Computed values

| Formula | Space group | System | Method | ¹⁴N Fermi contact hyperfine constant [MHz] | ¹⁴N dipolar HFCC A_dip (A∥ = A_iso + 2A_dip) [MHz] | ¹⁴N nuclear quadrupole coupling constant [MHz] | ∫(ρ↑ − ρ↓) dV over the atom's Voronoi cell [electrons] |
|---|---|---|---|---|---|---|---|
| wurtzite AlN | P63mc | Be on Al's site next to Zn on Al's site, charge -1, spin 1/2, about Cs symmetry, nucleus: N with 1 Be at 1.81 Å, 2 Al at 1.90 Å and 1 Zn at 2.24 Å, with the most spin | DD-PBE0 on HSE06 geometries | 16.8 | 30.7 | 5.75 | 0.651 |